Computed values

CdCr2Te4 [Fd-3m]; r2SCAN meta-GGA; bulk modulus 54 GPa
sodium strontium phosphide (NaSrP) [P$\bar{6}$2m]; r2SCAN meta-GGA; bulk modulus 41 GPa